DFT results

crystal & space group & case & method & remark & result \\
\hline
Cs₃PSeS₂ & Cm, #8 & Cm ordering, 33% unlike pairs & PET-MAD-S 1.6 (machine-learned potential) & - & polycrystalline shear modulus in the Voigt-Reuss-Hill approximation 6.75 GPa; VRH Young's modulus 17.57 GPa; highest zone-center phonon frequency of the computed cell 442.4 cm-1; E − E(Cm order, 67% unlike pairs) -0.010 meV per atom; Poisson's ratio (Voigt–Reuss–Hill average) 0.300; polycrystalline longitudinal sound velocity 2.493 km/s \\
Fe₃PtSi₄ & R3, #146 & - & PET-OMat-S (machine-learned potential) & - & lowest zone-center optical phonon frequency (negative if imaginary) 126.8 cm-1 \\
SiGeS₄ & I4̄, #82 & -2% (100) biaxial strain & HSE06 & - & c 8.651 Å; ρ 2.788 g/cc; average nearest-neighbor distance 2.137 Å; minimum first-shell distance around Si 2.119 Å; maximum first-shell bond length around silicon 2.125 Å; ε_⊥ (normal to the (100) plane) 0.924 % \\
MnPt3O6 & Cmmm & - & r²SCAN+rVV10 & not the ground state & net magnetization 0.50 μB per atom \\
RuCo4NiGa2 & R-3m & - & r²SCAN & - & net magnetization 1.00 μB per atom \\
LaZnGeI & R3̄m, #166 & +3.6% (0001) biaxial strain & OFR2 & - & computed lowest direct band-gap energy E_dir 0.490 eV \\
ZrRuCoGa & F-43m & - & PBEsol+SOC & - & N(E) within ~0.2 eV of E_F 0.152 states/eV per atom \\
Ru₃Ga & Pm3̄m, #221 & - & PBEsol+DMFT & - & largest persistent d-electron local moment in the paramagnet 0.279 μB; highest instantaneous on-site magnetic moment of the d electrons 1.584 μB; mass enhancement factor 1.360 \\
Mg₂CdSnSe₄ & Fmmm, #69 & - & SevenNet-l3i5 (machine-learned potential) & - & shear sound speed (polycrystalline) 2.242 km/s; Debye temperature from elastic constants 260.2 K \\
ZrTiPt2Si2 & R3m & - & r²SCAN & - & Debye temperature from elastic constants 360.9 K \\
Hf₂Ni₃Cu₃ & R32, #155 & - & PBEsol & - & N(E) within ~0.2 eV of E_F 0.440 states/eV per atom \\
rutile vanadium(IV) oxide & - & AFM ↑↑↓↓ & BEEF-vdW & - & net magnetization 0.00 μB per atom \\